Computed values

The (10-10) surface of Y6GaSn2 (space group P-62m) (21.3 Å film) was studied in DFT-HSE06, where its theoretical energy band gap equals 0.00 eV. A (1 0 0)-oriented surface of orthorhombic molybdenum cobalt nickel silicide (Mo₃CoNi₂Si₃) (space group Imm2, #44) (7.4 Å slab) was studied in BEEF-vdW, where its theoretical energy band gap equals 0.00 eV.